Simulation summary

With GAM, we obtain for rhombohedral ZnSb₂S (space group R3m, rhombohedral) a calculated smallest direct gap of 0.934 eV.